Simulation summary

Task: estimate the DFT (PBE) result for a sheet of S4VZr.
Answer: average nearest-neighbour interatomic distance 2.421 Å, vertical distance between the top and bottom atoms 2.942 Å, unit-cell edge length a 6.007 Å, unit-cell edge length b 6.982 Å and mean Zr–neighbor distance (6 nearest neighbors) 2.546 Å

Q: What does DFT-LDA give for a neutral Mo vacancy defect (Vac_Mo) in 2H-MoTe2 (24-atom cell, Mo-rich growth conditions) (remark: doubtful: it includes the strain energy of another functional's geometry)?
A: The energy of formation is 3.05 eV.

Task: estimate the DFT-LDA result for the (11-20) face of CGe5 (P3m1, #156) (3.8 Å thin film).
Answer: IP 4.89 eV

Q: What does DFT (PBE) give for the (110) face of F6NiRb2 (Fm-3m, #225) (8.9 Å thin film)?
A: The CBM depth below vacuum is 6.28 eV.